DFT results

Within hybrid DFT (HSE06), Ge5Si2 [Imma] (remark: doubtful: the k-points may have missed a band edge, or a crossing of bands) is found to have a calculated widest gap in the density of states around EF of 1.020 eV and a calculated electronic gap between occupied and empty levels of 1.020 eV.
Within hybrid DFT (HSE06), an Al atom occupying a B lattice site (site 4 of 5) in In2B5N7 [Cm] (1 in 15) is found to have a calculated widest gap in the density of states around EF of 1.783 eV and a calculated electronic gap between occupied and empty levels of 1.783 eV.